Calculated properties

Calculations on MgGeO₃ (P2₁/m) (-1.5% [010] uniaxial strain) with MACE-MPA-0+D3(BJ) (machine-learned potential) yield an energy relative to the unstrained structure of 2.214 meV per atom and a uniaxial stress (tension positive) of -3.872 GPa. With SOGGA, we obtain for LaCdPS (R-3m) (shear strain of +1.8% between the [0001] and [1-100] directions) an energy relative to the unstrained structure of 0.777 meV per atom and a shear stress τ of 0.583 GPa. With N12, we obtain for ordered In₀.₂₅Ga₀.₇₅P₀.₅Sb₀.₅ (Cmm2) (+3% [100] uniaxial strain) an energy relative to the unstrained structure of 5.666 meV per atom and a uniaxial stress (tension positive) of 2.526 GPa. Calculations on GeSc₂S₂Te₂ (Imm2) (+1.5% [010] uniaxial strain) with r²SCAN+rVV10 yield an energy relative to the unstrained structure of 2.408 meV per atom and a uniaxial stress (tension positive) of 2.012 GPa. Calculations on Ti₆O (P-31m) (under biaxial strain of -3.6% in the (11-20) plane) with GFN1-xTB (tight binding) yield an energy relative to the unstrained structure of 29.68 meV per atom and a direction-averaged in-plane stress σ_ip (positive for tension) of -9.567 GPa. With DFT (PBEsol), we obtain for foordite SnNb₂O₆ (under biaxial strain of +4.5% in the (001) plane) an energy relative to the unstrained structure of 31.24 meV per atom and a direction-averaged in-plane stress σ_ip (positive for tension) of 8.389 GPa. With PET-OMat-S (machine-learned potential), we obtain for MnN (I4/mmm) (under biaxial strain of +2% in the (100) plane) an energy relative to the unstrained structure of 5.308 meV per atom and a direction-averaged in-plane stress σ_ip (positive for tension) of 4.016 GPa. With DFT (PBEsol), we obtain for Sc₅RhPd₄ (P4/mmm) (under biaxial strain of +1% in the (100) plane) (remark: doubtful) an energy relative to the unstrained structure of 2.165 meV per atom. With PET-OMAD-S (machine-learned potential), we obtain for LuPdAl (Pnma) (+1.5% [001] uniaxial strain) an energy relative to the unstrained structure of 1.316 meV per atom and a uniaxial stress (tension positive) of 1.491 GPa. With MACE-MPA-0 (machine-learned potential), we obtain for PbGeTe₆ (P4/mmm) (under biaxial strain of +2.4% in the (110) plane) an energy relative to the unstrained structure of 7.211 meV per atom and a direction-averaged in-plane stress σ_ip (positive for tension) of 1.466 GPa. With DFT (PBEsol), we obtain for Bi₂InS₄I (C2/m) (under biaxial strain of +1.5% in the (001) plane) an energy relative to the unstrained structure of 2.779 meV per atom and a direction-averaged in-plane stress σ_ip (positive for tension) of 1.137 GPa. With SevenNet-0 (machine-learned potential), we obtain for OsTlBr₆ (R-3m) (+1.5% [11-20] uniaxial strain) an energy relative to the unstrained structure of 0.092 meV per atom and a uniaxial stress (tension positive) of 0.057 GPa.